{"compound": "antipolar Pbca-ZrO₂ with 3.12% of the host cations replaced by lutetium and 3.12% by tantalum", "system": "no applied stress, one SQS realization with cell contents Zr₃₀LuTaO₆₄", "method": "HSE06 on r2SCAN+rVV10 geometries", "remark": "not checked against measurements", "energy referenced to the polar Pca21 structure [meV per formula unit]": -7.8}